First-principles data

compound; symmetry; theory; computed VBM–CBM gap [eV]
Y₆Sb₂AsSe₃; C2/m; r2SCAN+rVV10; 0.00
Ag₈Se₂S; Cm; HSE; 0.48
BaSnF4; R-3m; r²SCAN; 4.03
Zr9In2Sn; P4/mmm; r²SCAN; 0.00
RuI₂Cl; Amm2; r2SCAN+rVV10; 0.00
C₂₄H₃₀Cl₄N₄O₂; P1̄; HSE; 3.60
AgCoF₃; R3̄c; HSE; 3.03
Co2V3W(PO4)6; P1; r2SCAN+U; 1.31
TlPCl₃; P1̄; HSE; 2.04
ordered Cd₀.₅Zn₀.₅S; I4̄2d; GW (G0W0 from r2SCAN); 2.88
Li₃Pa₃ZrSe₈; R3̄m; HSE; 0.14
MgGaRhO4; P4122; HSE; 3.73
AsS₂; P2₁; GW (G0W0 from r2SCAN); 2.36
KCeTe2; R-3m; r2SCAN+rVV10; 1.00
MgPtGe; Pnma; HSE; 0.00
RbBa₂LaTe₄; P2/m; r2SCAN+rVV10; 1.26
FrCoO₂; Cmcm; HSE; 3.76
YGeSe; I4/mmm; HSE; 0.00
Li₃Eu₂NbN₄; C2/c; HSE; 1.73
Ti₅Sn₃; P6₃/mcm; r²SCAN; 0.00
WFe₃; P4/mmm; HSE; 0.00
SrY2Sn9; P4/mmm; r²SCAN; 0.00
Cu2AuAlSe4; I-42m; r²SCAN; 0.00
NaLiPaBr₆; P3̄1c; HSE; 3.35
CsRhS2; R-3m; r²SCAN; 1.26
Bi₂₄O₃₃(AsO₄)₂; P222; HSE; 2.77
PdPoBr₂; P2₁/m; HSE; 0.87
C₉H₁₂N₂O₅; P2₁; HSE; 5.34
KH3Cl4; R-3c; HSE; 7.07
Sr₂PbPtO₆; P2₁/c; r²SCAN; 0.67
C₁₈H₁₀Cl₈CuF₄N₂S₂; P1̄; r2SCAN+rVV10; 1.42
BaHgSbF; P4/nmm; HSE; 0.00